DFT results

amorphous In-Ga-Zn oxide (In:Ga:Zn = 1:4:1), O atom (bonded to 2 Ga and 1 Zn at 1.84 to 1.93 Å), defect-free, quenched sample 4 by HSE06 on r2SCAN geometries (remark: such values missed their lab check; a learned potential made the glass) → quadrupole coupling C_Q of ¹⁷O 5.29 MHz
amorphous phase of In-Ga-Zn-O with 3:1:2 cation stoichiometry, O atom (bonded to 2 In and 2 Zn; 2.58 Å from the defect) at an O vacancy with one H 3.3 Å away (charge -1; as H on metal; the missing O was bonded to 3 In and 1 Zn; the metals nearest to the vacant site are In at 1.7 Å, In at 2.1 Å, In at 2.5 Å, In at 2.7 Å and Zn at 3.7 Å) by HSE06 on r2SCAN geometries (remark: such values missed their lab check; a learned potential made the glass; it may ionize in a larger cell; metals trap two of the electrons, and in HSE06 such forms are almost never as stable as charge +1) → quadrupole coupling C_Q of ¹⁷O -1.09 MHz
In-Ga-O in the amorphous phase (In:Ga at. ratio 1:5), O atom (bonded to 1 In and 2 Ga at 1.83 to 2.10 Å), defect-free, quenched sample 3 by HSE06 on r2SCAN geometries (remark: such values missed their lab check; a learned potential made the glass) → quadrupole coupling C_Q of ¹⁷O 5.82 MHz
In-Ga-O in the amorphous phase (In:Ga at. ratio 3:1), O atom (bonded to 3 In; 3.67 Å from the defect) at an O vacancy (charge +2; the missing O was bonded to 3 In and 1 Ga; nearest metals Ga at 2.0 Å, In at 2.3 Å, In at 2.7 Å, In at 2.8 Å and In at 3.1 Å) by LAK on r2SCAN geometries (remark: such values missed their lab check; a learned potential made the glass) → quadrupole coupling C_Q of ¹⁷O 5.14 MHz
amorphous In-Ga oxide (In:Ga = 1:2), O atom (bonded to 2 Ga; 2.08 Å from the defect) at interstitial H (charge -1; as a hydroxyl; nearest metals Ga at 2.5 Å, In at 2.7 Å, Ga at 3.1 Å, In at 3.2 Å and Ga at 3.2 Å) by HSE06 on r2SCAN geometries (remark: such values missed their lab check; a learned potential made the glass; the structure isn't a minimum in HSE06; metals trap two of the electrons, and in HSE06 such forms are almost never as stable as charge +1; includes a lasting rearrangement of the glass) → quadrupole coupling C_Q of ¹⁷O 5.36 MHz
amorphous In-Ga-Zn oxide (In:Ga:Zn = 1:3:6), O atom (bonded to 2 Ga and 1 Zn at 1.85 to 2.12 Å), defect-free, quenched sample 8 by HSE06 on r2SCAN geometries (remark: such values missed their lab check; a learned potential made the glass) → quadrupole coupling C_Q of ¹⁷O 4.61 MHz
Ga-Zn-O in the amorphous phase (Ga:Zn at. ratio 1:5), O atom (bonded to 1 Ga and 3 Zn; 3.61 Å from the defect) at an O vacancy (charge 0; the missing O was bonded to 1 Ga and 3 Zn; nearest metals Ga at 1.4 Å, Zn at 1.7 Å, Zn at 2.0 Å, Zn at 2.3 Å and Zn at 3.4 Å) by HSE06 on r2SCAN geometries (remark: such values missed their lab check; a learned potential made the glass) → quadrupole coupling C_Q of ¹⁷O 1.71 MHz
In-Zn-O in the amorphous phase (In:Zn at. ratio 1:2), O atom (bonded to 1 In and 3 Zn; 3.12 Å from the defect) at an O vacancy (charge +2; the missing O was bonded to 2 In and 2 Zn; nearest metals Zn at 2.2 Å, In at 2.5 Å, In at 2.6 Å, Zn at 2.7 Å and Zn at 3.1 Å) by r2SCAN (remark: such values missed their lab check; a learned potential made the glass) → quadrupole coupling C_Q of ¹⁷O 2.15 MHz, field-gradient asymmetry η 0.76